| Formula | Space group | Case | Functional | Remark | Principal ¹⁷⁷Hf hyperfine value (smallest in size) [MHz] | Principal ¹⁷⁷Hf hyperfine value (middle in size) [MHz] | Principal ¹⁷⁷Hf hyperfine value (largest in size) [MHz] |
|---|---|---|---|---|---|---|---|
| m-hafnia | - | hydrogen-oxygen pair (H_i–O_i), charge 0, spin 1/2, about C1 symmetry, nucleus: Hf with 7 O at 2.04 to 2.24 Å, 4.32 Å from the atom with the most spin | HSE06 | this charge is never the stable one; the isotropic part lacks core polarization | 5.51 | 5.54 | 8.84 |
| hafnium orthosilicate (HfSiO4) | I4_1/amd | phosphorus substituting for silicon (P_Si), charge 0, spin 1/2, about C2 symmetry, nucleus: Hf with 8 O at 2.11 to 2.30 Å, 3.01 Å from the atom with the most spin, mean of 2 alike | HSE06 | this charge is never the stable one; the isotropic part lacks core polarization | -2.57 | -3.85 | -4.01 |
| HfZrO4 | Pc | interstitial H, polar orthorhombic phase, Hf and Zr in alternate (001) planes, charge 0, spin 1/2, about C1 symmetry, nucleus: Hf with 7 O at 2.04 to 2.31 Å and 1 H at 2.41 Å, 3.37 Å from the atom with the most spin | HSE06 | hardly checked against measurements for such a metal; this charge is never the stable one; the isotropic part lacks core polarization | -7.43 | -10.3 | -11.5 |